Computed values

Q: What does LDA give for Co2Al3 [R-3m, #166]?
A: The magnetization M is 0.25 μB/atom.

Task: estimate the GGA-PBEsol result for In2GaAl4P7 [Cm, #8].
Answer: calculated widest band gap in the vicinity of the Fermi level 1.365 eV and calculated E_LUMO − E_HOMO 1.365 eV